Computed values

compound  symmetry  system  method  remark  result
cobalt metal  Fm$\bar{3}$m  Mn_Co-O_i pair, 108-site supercell, pair separation 1.94 Å, 4 common host neighbors, O coordinated by 5 Co  r2SCAN meta-GGA  -  shortest O-Co distance 1.90 Å
the reaction Ti(CH3)Cl2* → Ti(CH3)Cl* + Cl* on Si/Ti-terminated C54-TiSi2(131) (axes a < b < c)  -  -  RPBE//rev-vdW-DF2  -  activation barrier from the adsorbed reactant 0.93 eV
layered hexagonal (held flat) AlN with Zr on 6.25% of the cation sites and compensating vacancies on 2.08% of the cation sites  -  clamped to the wurtzite phase's (0001) plane at -2% biaxial strain, one quasi-random Al44Zr3N48 cell  DFT (PBEsol)  not checked against measurements  energy relative to the wurtzite film 431.8 meV per formula unit
wurtzite gallium mononitride  -  magnesium substituting for gallium next to silicon substituting for gallium, charge 0, C1 symmetry, local vibrational mode: the highest of 9, mainly a stretch of N-Si  PBEsol at r2SCAN's lattice  -  harmonic wavenumber 818 cm-1
amorphous Ga-Zn oxide (Ga:Zn = 1:5)  -  O atom (bonded to 4 Zn; 2.92 Å from the defect) at an O vacancy with one H 2.3 Å away (charge -1; as H on metal; the missing O was bonded to 2 Ga and 1 Zn; the metals nearest to the vacant site are Ga at 1.6 Å, Ga at 1.8 Å, Zn at 2.5 Å, Zn at 2.9 Å and Zn at 3.3 Å)  LAK on r2SCAN geometries  such values missed their lab check; a learned potential made the glass; metals trap two of the electrons, and in HSE06 such forms are almost never as stable as charge +1  quadrupole coupling C_Q of ¹⁷O 2.60 MHz
am-SiO$_{2}$ with a surface concentration of 4.1 Si-CH$_{3}$ moieties per nm²  -  C atom (in C12H28HfO4; bonded to H, O and 2 C; one of 4 alike) of reacted Hf(OiPr)4 (split into C9H21HfO3 (on O) and C3H7O (on Si)), 0.34 nm⁻² coverage  PBEsol ΔSCF on r2SCAN+rVV10 geometries  its lab check passed, but had no case like this; one small patch, and a learned potential made the glass; other products may be lower  core-level C 1s binding energy (from the vacuum level of the adsorbate-free surface, calibrated to one measured line) 291.40 eV
reaction Ni(Me-amd)2(g) + 8 H2O(g) → Ni(s) + 4 CO2(g) + 4 HCN(g) + 15 H2(g)  -  Me-amd: N,N'-dimethylacetamidinate  r2SCAN+rVV10//rev-vdW-DF2  this method missed its lab check, putting depositions too far uphill  electronic reaction energy 11.95 eV; reaction free energy with each gas at 1 bar (200 °C) 0.67 eV; reaction free energy with each gas at 1 bar (300 °C) -1.04 eV; reaction free energy with each gas at 1 bar (400 °C) -2.78 eV
clean GaAs(111)A-(2×2) surface  -  reaction Si2H6(g) → SiH3* + SiH3* (dissociative adsorption; SiH3 goes to the Ga atom and SiH3 to the As atom) at two bonded surface atoms (bare Ga and bare As), 1.66 nm² surface cell  transition-state theory on ωB97M-V//r2SCAN+rVV10  r2SCAN+rVV10 missed its lab check on barriers  log10 of the rate of crossing the barrier in s⁻¹ (from the gas at 1 Torr, per free site, 400 °C) -8.4; log10 of the rate of crossing the barrier in s⁻¹ (from the gas at 1 Torr, per free site, 550 °C) -6.6; log10 of the rate of crossing the barrier in s⁻¹ (from the gas at 1 Torr, per free site, 700 °C) -5.3; log10 of the rate constant of crossing the barrier in s⁻¹ (from the adsorbed state, 400 °C) -1.3; log10 of the rate constant of crossing the barrier in s⁻¹ (from the adsorbed state, 550 °C) 1.1; log10 of the rate constant of crossing the barrier in s⁻¹ (from the adsorbed state, 700 °C) 2.7
H-terminated Ge(001)-(2×1) except at the reaction site  -  reaction GeH3CH3(g) → GeH2CH3* + H* (dissociative adsorption) at the two atoms of one dimer (bare Ge and bare Ge), 2.56 nm² surface cell  HSE06-D3(BJ)//r2SCAN+rVV10 with a ωB97M-V cluster correction  r2SCAN+rVV10 missed its lab check on barriers  activation barrier (from the adsorbed state) 0.81 eV; transition-state energy (relative to the separated reactants) 0.20 eV; reverse barrier 2.20 eV; overall barrier (largest rise from any state to a later one) 0.81 eV
Fe/H/Si(100)-(2×1) (single Fe adatom, one H per dimer atom)  -  -  HSE06//r2SCAN+rVV10  the same calculation in r2SCAN+rVV10 missed its lab check on barriers; the adatom is metastable, as it's lower once it enters or rearranges the surface; it may sink or react before it hops; it lies within the top layers, so is no ordinary adatom; assumes that the spin changes freely along the path  hopping diffusion barrier in the second easiest direction 1.153 eV
penetration of atomic nitrogen into the aluminum-terminated (100) surface of RuAl  -  initial state: most stable surface site, final state: most stable subsurface site down to 2.15 Å, moving atom: the most weakly adsorbed of 4 N per cell (5.6 nm⁻²), others remain adsorbed  RPBE + harmonic transition-state theory on rescaled rev-vdW-DF2 geometries and vibrations  not checked against measurements; the saddle leads to a state with another adatom moved  log10 of the rate constant in s⁻¹ (200 °C) -4.3; log10 of the rate constant in s⁻¹ (300 °C) -1.3; log10 of the rate constant in s⁻¹ (400 °C) 0.8
amorphous mixed oxide of indium, gallium and zinc in the atomic proportions 4:1:1  -  In atom (neighbours O at 2.13, 2.14, 2.14, 2.23 and 2.27 Å; nearest metal Ga at 3.02 Å; 2.33 Å from the defect) at an O vacancy (charge +2; the missing O was bonded to 2 In and 1 Ga; nearest metals In at 2.3 Å, Ga at 2.6 Å, In at 2.8 Å, Zn at 3.0 Å and In at 3.8 Å)  r2SCAN meta-GGA  such values missed their lab check, which had only other elements; a learned potential made the glass  quadrupole coupling C_Q of ¹¹⁵In 308 MHz; field-gradient asymmetry η 0.32
hydroxylated monoclinic HfO2(001), with 7.6 bridging OH per nm², then modified (OH replaced by Br: 3.8 per nm²)  -  recoil ejection of HfBr from the surface, whole HfBr group kicked away from the surface along its normal, ligands shared with neighbours included, 5 Hf-O and 1 Br-Hf surface bonds, Hf 2.60 Å below the topmost atom, 1.06 nm² slab cell at 0 K  r2SCAN molecular dynamics  not checked against measurements  outward kinetic energy left to the HfBrO(OH) once it has escaped (estimated after a recoil of 12.56 eV) 0.19 eV; outward kinetic energy left to the HfBrO(OH) once it has escaped (estimated after a recoil of 17.96 eV) 5.80 eV; outward kinetic energy left to the HfBrO(OH) once it has escaped (estimated after a recoil of 29.93 eV) 17.09 eV
Ta  Im-3m  Cu on Ta's site at the coherent twin boundary on (112), after sliding sideways from the ideal structure  PBEsol on r2SCAN geometries  not checked against measurements; the reference site may not be converged  segregation energy (on the site nearest the fault plane, negative if bound) -0.077 eV; segregation energy (on the lowest site near the fault, negative if bound) -0.067 eV
gas-phase reaction Mo(MeCp)(CO)(NO) + Si(CH3)(OSiH3)3 → Mo(Si(OSiH3)3)(MeCp)(CH3)(CO)(NO)  -  second reactant: a molecular model of a methyl; surface modeled: a low-k organosilicate  transition-state theory with Eckart tunneling on r2SCAN-D4//ωB97X-D3(BJ)  not checked against measurements; part of the path wasn't followed, so the barrier may be higher; overstated, as the saddle lies below the reactants; the pair may be trapped as a complex  log10 of the rate constant in cm³ molecule⁻¹ s⁻¹ (100 °C, high-pressure limit) -16.5; log10 of the rate constant in cm³ molecule⁻¹ s⁻¹ (200 °C, high-pressure limit) -16.6; log10 of the rate constant in cm³ molecule⁻¹ s⁻¹ (300 °C, high-pressure limit) -16.7; log10 of the rate constant in cm³ molecule⁻¹ s⁻¹ (400 °C, high-pressure limit) -16.7
Si4O5N2 on Si(001)  -  Si dangling bond (backed by three Si, a centre of the Pb family) with As in place of the Si near the interface, 0.9 Å into the Si from interface 1  HISS  one site in one model; not checked against measurements  passivation reaction energy (negative if exothermic) exchanging atoms with grey As and Si (Fermi level at mid-gap of Si) -1.27 eV
amorphous mixed oxide of indium, gallium and zinc in the atomic proportions 1:2:1  -  nearest metal to an H on metal at an O vacancy holding two H (charge 0)  LAK ΔSCF on r2SCAN geometries  not checked against measurements; a learned potential made the glass; some sites include a lasting rearrangement of the glass  core-level Ga 2p binding-energy shift (relative to its element's mean in the defect-free film, mean over 9 sites where that is Ga) -0.08 eV; core-level Ga 2p binding-energy shift (relative to its element's mean in the defect-free film, lowest of 9 sites where that is Ga) -0.39 eV; core-level Ga 2p binding-energy shift (relative to its element's mean in the defect-free film, highest of 9 sites where that is Ga) 0.22 eV; scatter (1σ) of the core-level Ga 2p binding-energy shift (over 9 sites where that is Ga) 0.22 eV; core-level Ga 2p binding-energy shift (relative to its element's mean in the defect-free film, mean over the 5 sites where it's bonded to 3 O and 1 H) -0.04 eV; core-level Ga 2p binding-energy shift (relative to its element's mean in the defect-free film, mean over the 4 sites where it's bonded to 4 O and 1 H) -0.13 eV
ordered Sc$_{0.125}$Al$_{0.875}$N  Cm  bromine substituting for nitrogen, chemically ordered alloy, 2a site, 4 Al neighbors, mean bond length 1.94 Å, elemental reservoirs  HSE06 hybrid DFT  not checked against measurements  formation energy with Fermi level in mid gap 3.25 eV; most stable charge with Fermi level in mid gap 2 e; formation energy with Fermi level at valence band top (charge +2) -2.10 eV; formation energy with Fermi level at valence band top (charge 0) 7.91 eV
clean (110) surface of molybdenum  -  band of the symmetric Mo-C stretch of CH2 bonded to C and three Mo (mixed with the skeletal bend at Mo bonded to C and 10 Mo; one mode per cell) at the reacting site after the step Et* → CH2=CH2* + H* (earlier: Et is adsorbed alone), cell area 1.1 nm²  r2SCAN+rVV10  not checked against measurements; the product may have lower forms  infrared intensity (per cell, field normal to the surface) 0.0 km/mol
NH/TiN(111) (1 ML, bulk-continuation N sites)  -  Al atom (bonded to 3 Cl, and to N of the surface) of intact adsorbed AlCl3, 1.08 nm⁻² coverage  RPBE ΔSCF on r2SCAN+rVV10 geometries  not checked against measurements; an idealized termination; a bond of the surface opens  core-level Al 2p3/2 binding-energy shift (relative to Al bonded to 3 Cl in gaseous AlCl3, after adding the adsorbate-free surface's work function) -5.60 eV
amorphous La2Si2O7  -  reaction Si-O + H2 → Si-H + H-O of one molecule with one Si-O bond, at one 1.61 Å bond picked as typical, with the attacked Si bonded to 4 O, and the leaving O to 1 Si and 2 La at angles of 95° and 139° to the bond  PBE0-D3(BJ) on r2SCAN+rVV10 geometries  not checked against measurements; a learned potential made the glass; the search is unsure in glasses with a metal  energy of the molecule beside the bond before it reacts (relative to the free gas and the empty glass) 0.23 eV
amorphous mixed oxide of indium, gallium and zinc in the atomic proportions 3:1:2  -  O atom (bonded to 1 In, 1 Ga and 2 Zn; 3.93 Å from the defect) at interstitial H (charge -1; as a hydroxyl; nearest metals Ga at 2.4 Å, Ga at 2.5 Å, In at 2.6 Å, In at 2.7 Å and Zn at 3.2 Å)  HSE06 on r2SCAN geometries  such values missed their lab check; a learned potential made the glass; it may ionize in a larger cell; metals trap two of the electrons, and in HSE06 such forms are almost never as stable as charge +1  quadrupole coupling C_Q of ¹⁷O -4.69 MHz
amorphous In-Zn mixed oxide with a molar In-to-Zn ratio of 1:1  -  Zn atom (bonded to 4 O; 3.45 Å from the defect) at an O vacancy holding one H (charge +1; as H on metal; the missing O was bonded to 1 In and 2 Zn; nearest metals Zn at 1.7 Å, Zn at 1.9 Å, In at 2.2 Å, Zn at 3.3 Å and Zn at 3.5 Å)  LAK on r2SCAN geometries  such values missed their lab check; a learned potential made the glass  quadrupole coupling C_Q of ⁶⁷Zn 26.4 MHz
tetragonal strontium titanium trioxide  I4/mcm  chromium substituting for titanium, spin state with total moment 1 μB for defect charge +1 and 2 μB for defect charge 0  HSE06 hybrid DFT  the carrier changes its orbital on the way; depends on the cell's size; may include a distortion of the host itself; from an extrapolated curve; such barriers missed their lab check, and real ones can be far lower  classical capture barrier from the configuration-coordinate curves (hole capture at charge 0) 0.01 eV
diamond(100)-(2×1), with one H on each dimer atom, after adsorbing 7.9 O per nm²  -  reaction H2O(g) → O(surface) + H2(g), 1.01 nm² surface cell  HSE06//r2SCAN+rVV10  r2SCAN+rVV10 missed its lab check on metals  mean reaction energy (from zero up to this coverage) 0.84 eV
amorphous GeO2  -  one H2 molecule, at one cell's bottleneck, in a ring of 11 Ge and 11 O atoms, centred 2.15 Å from the nearest atom of the undisturbed glass, closest contact H to O 2.08 Å, at the transition state  r2SCAN+rVV10  a learned potential made the glass  harmonic wavenumber of the guest with the glass held still (highest mode) 4320 cm-1; harmonic wavenumber of the guest with the glass held still (2nd highest mode) 870 cm-1; harmonic wavenumber of the guest with the glass held still (3rd highest mode) 810 cm-1; harmonic wavenumber of the guest with the glass held still (4th highest mode) 630 cm-1; harmonic wavenumber of the guest with the glass held still (5th highest mode) 450 cm-1
reaction SiIN(C(CH3)(NCH3))(CH3)* → Me-amd* + SiI* on Sc/Si-terminated ScSi(010) (axes c < a < b)  -  Me-amd: N,N'-dimethylacetamidinate  rev-vdW-DF2  not checked against measurements  reaction energy (each species adsorbed separately) -1.34 eV
amorphous mixed oxide of indium, gallium and zinc in the atomic proportions 1:3:6  -  O atom (neighbours Zn at 1.92 Å (which has 4 O), Zn at 1.94 Å (5 O), Zn at 1.97 Å (5 O), Zn at 2.01 Å (5 O)), pristine, quenched model 5, 1 eV broadening, energies calibrated against the measured ZnO peak  LAK with a full core hole on r2SCAN geometries  such values missed their lab check; a learned potential made the glass  onset of the O K-edge absorption (where the cross-section reaches 0.25 Mb) 531.83 eV; centroid of the O K-edge absorption (over 528 to 548 eV) 538.98 eV; peak energy of the O K-edge absorption (1st of 3 peaks) 534.4 eV; peak energy of the O K-edge absorption (2nd of 3 peaks) 540.0 eV; peak energy of the O K-edge absorption (3rd of 3 peaks) 543.6 eV
wurtzite AlN  P63mc  B on Al's site next to Y on Al's site, charge +1, Cs symmetry, local vibrational mode: the 2nd highest of 2  r2SCAN meta-GGA  -  isotope shift of the harmonic wavenumber (¹⁰B in place of ¹¹B at the defect's B) 27.6 cm-1
amorphous Ga-Zn mixed oxide with a molar Ga-to-Zn ratio of 2:1  -  O atom (neighbours Ga at 1.84 Å (which has 4 O), Ga at 1.86 Å (4 O), Ga at 1.89 Å (5 O)), quenched structure 3, no defects  r2SCAN ΔSCF  not checked against measurements; a learned potential made the glass  core-level O 1s binding-energy shift (relative to its element's mean in the defect-free film) 0.42 eV
amorphous mixed oxide of indium, gallium and zinc in the atomic proportions 10:1:1  -  O atom (bonded to 3 In and 1 Zn; 2.79 Å from the defect) at an O vacancy holding one H (charge +1; as H on metal; the missing O was bonded to 4 In; nearest metals In at 2.0 Å, In at 2.5 Å, In at 2.6 Å, In at 3.4 Å and In at 4.2 Å)  LAK on r2SCAN geometries  such values missed their lab check; a learned potential made the glass  quadrupole coupling C_Q of ¹⁷O 2.54 MHz
transition state of the gas-phase reaction Ru(dmpd)2 + Si(OH)(NH2)3 → Ru(OSi(NH2)3)(dmpd) + Hdmpd  -  singlet path; second reactant: a molecular model of a silanol on nitride; surface modeled: silicon nitride; Hdmpd: 2,4-dimethyl-1,3-pentadiene, dmpd: 2,4-dimethylpentadienyl  ωB97X-D3(BJ)  -  H-C distance (forming bond) 1.35 Å; H-C Mayer bond order (forming bond) 0.60